DFT results

An O atom (bonded to 2 Ga and 1 Zn; 2.16 Å from the defect) at interstitial H (charge +1; as a hydroxyl; nearest metals Ga at 2.4 Å, Ga at 2.5 Å, Ga at 2.5 Å, Ga at 2.6 Å and Zn at 2.8 Å) in amorphous InGaZnO4 of low density (5.24 g/cm³) was studied in HSE06 on r2SCAN geometries (remark: such values missed their lab check; a learned potential made the glass), where its nuclear quadrupole coupling constant C_Q of ¹⁷O equals 4.89 MHz.